DFT results

LC-ωPBE predicts that Sb₅O₇I in P2₁/c, #14 (structure relaxed with r2SCAN+rVV10) has a computed bandgap energy of 8.39 eV. Experiment gives it an optical gap of 3.3 eV (2MC, single crystal, 298 K, optical absorption edge).